aqueous-phase ligand exchange between [MoO(O<sub>2</sub>)<sub>2</sub>(H<sub>2</sub>O)<sub>2</sub>] and H<sub>2</sub>O<sub>2</sub> yielding [MoO(H<sub>2</sub>O<sub>2</sub>)(O<sub>2</sub>)<sub>2</sub>(H<sub>2</sub>O)] + H<sub>2</sub>O, ligand, in any protonation state: peroxide / r²SCAN-D4/SMD//B3LYP-D4 with 12 explicit outer waters (remark: not checked against measurements, and ωB97M-V/SMD's mean absolute error on binding constants is 1.8 log units) / common logarithm of the reaction equilibrium constant at 25 °C -2.5
reaction [WO<sub>2</sub>(OH)<sub>2</sub>(H<sub>2</sub>O)<sub>2</sub>] + C<sub>6</sub>H<sub>5</sub>NO<sub>2</sub> ⇌ [WO<sub>2</sub>(C<sub>6</sub>H<sub>4</sub>NO<sub>2</sub>)(OH)(H<sub>2</sub>O)] + 2 H<sub>2</sub>O in aqueous solution, ligand, in any protonation state: picolinate / ωB97M-V/SMD//B3LYP-D4 with 12 explicit outer waters (remark: not checked against measurements, and ωB97M-V/SMD's mean absolute error on binding constants is 1.8 log units) / common logarithm of the reaction equilibrium constant at 25 °C 1.9 / standard Gibbs free energy of reaction at 25 °C -10.8 kJ/mol